First-principles data

crystal	space group	system	theory	remark	result
Ag2CuZn3	Cmmm	-	HSE12	-	DOS within ~0.4 eV of EF 0.198 states/eV per atom
TiCr2	Fd-3m	-	mBEEF	-	DOS within ~0.4 eV of EF 0.634 states/eV per atom
Mg2VO4 (magnesium vanadium oxide)	Fd-3m	cadmium-on-vanadium substitution, site fraction 1/4	DFT-r2SCAN	-	DOS within ~0.4 eV of EF 0.139 states/eV per atom; spin polarization near the Fermi level 96.12 %; total spin moment ms of the cell 1 Bohr magnetons; maximum local spin moment 0.444 Bohr magnetons
Ni5Ga2Si (nickel gallium silicide)	I4/mmm	-	BEEF-vdW	doubtful: the average over energy may be far from the value at the Fermi level itself, and can even change the other way	DOS within ~0.4 eV of EF 0.586 states/eV per atom
La3RhAg2In3	P31m	-	BEEF-vdW	-	DOS within ~0.4 eV of EF 0.946 states/eV per atom
Fe3Pt2Ni7 intermetallic	P4/mmm	-	DFT-PBEsol	-	DOS within ~0.4 eV of EF 0.914 states/eV per atom; spin polarization near the Fermi level -54.95 %; maximum local spin moment 3.010 Bohr magnetons
Ti2ZnN MAX phase	-	sulfur-on-nitrogen substitution, site fraction 1/8	SG4	-	DOS within ~0.4 eV of EF 0.576 states/eV per atom
Sn2Si7C3	Cm	-	vdW-DF2	-	DOS within ~0.4 eV of EF 0.156 states/eV per atom
Sc6GeS5	C2/m	selenium-on-sulfur substitution (site 3 of 3), site fraction 1/20	r²SCAN+rVV10	-	DOS within ~0.4 eV of EF 0.436 states/eV per atom
TaNb6C3N4	Cm	Cl substituting for N (site 4 of 4), 1 in 12	rMS-RPBEl	-	DOS within ~0.4 eV of EF 0.426 states/eV per atom
Co2Ag3Cu3 intermetallic	C2/m	-	DFT-HSE06	-	DOS within ~0.4 eV of EF 0.256 states/eV per atom; spin polarization near the Fermi level -16.15 %; maximum local spin moment 1.987 Bohr magnetons
Zr4AlN3	P63/mmc	C substituting for N (site 1 of 2), 1 in 18	HSE12s	-	DOS within ~0.4 eV of EF 0.199 states/eV per atom
Hf2WTiC4 (hafnium tungsten titanium carbide)	R3m	neutral titanium antisite on the tungsten site, 32 atoms/cell	DFT-PBEsol	-	DOS within ~0.4 eV of EF 0.237 states/eV per atom
CaMg6Y2 intermetallic	P-31m	neutral magnesium vacancy, 54 atoms/cell	DFT-r2SCAN	-	DOS within ~0.4 eV of EF 0.826 states/eV per atom
Ni6Ga8Al	R-3	Ge substituting for Ga (6-fold site), 1 in 16	DFT-PBEsol	-	DOS within ~0.4 eV of EF 0.277 states/eV per atom
CuInSn intermetallic	P4/nmm	-	DFT-r2SCAN	-	DOS within ~0.4 eV of EF 0.356 states/eV per atom